First-principles data

- LiAg2Ga3O6 (space group C2/m): HSE orientationally averaged effective hole mass (harmonic average) 1.310 m_e, VRH shear modulus G 43.49 GPa, E_VRH 118.6 GPa, highest Gamma-point phonon wavenumber of the calculated cell 694.8 cm⁻¹, νH 0.364, polycrystalline longitudinal elastic wave velocity vl 5.694 km/s
- AuCu6Ge (space group P-6m2): r²SCAN calculated density 10.61 g/cm³, mean nearest-neighbour distance 2.579 Å, unit-cell parameter a 5.249 Å, c-axis length 4.270 Å, average Au-site bond length (12 nearest neighbors) 2.637 Å
- CsAg2YCl6 (space group R-3): GGA-PBEsol elastic stiffness coefficient c33 21.44 GPa, elastic stiffness coefficient c44 3.77 GPa, νH 0.347, polycrystalline longitudinal elastic wave velocity vl 2.470 km/s, vt (polycrystal) 1.196 km/s, Debye temperature from elastic constants 126.2 K
- Ti6Nb4CoPd (space group I4/mmm), +1% biaxial strain in the (110) plane: GGA-PBEsol (remark: without LO-TO splitting) ω_max(Γ) 267 cm⁻¹
- Si3Ge2Sn (space group I-4m2), pressure: 1 GPa: PET-MAD-S 1.6 (machine-learned potential) volume per atom 22.9 Å^3/atom
- LiMgPtSb (space group F-43m): rev-vdW-DF2 theoretical band gap 0.00 eV
- ordered Hg0.5Zn0.5S0.75Se0.25 (space group P3m1): GGA-PBEsol frequency of the lowest Γ-point optical mode (negative values denote imaginary frequencies) 16.89 cm⁻¹
- Sc2N (space group R-3m): HSE electronic DOS in a window of about ±0.2 eV centered on the Fermi energy 0.575 states/eV per atom
- Li4AuCl3 (space group Pm-3m): AM05 volume per atom 17.8 Å^3/atom
- TiSi2-type TiGe2, (001)-plane biaxial strain: +0.5%: HSE (remark: without LO-TO splitting) ω_max(Γ) 322 cm⁻¹
- ordered In0.6Al0.4As0.2Sb0.8 (space group R3m), (0001)-plane biaxial strain: -1%: HSE theoretical band gap 0.34 eV
- Be (space group P63/mmc): GGA-PBEsol electron-phonon resistivity at 300 K 3.6 μΩ-cm; vs experiment: resistivity 4 μΩ cm (298 K, conductivity)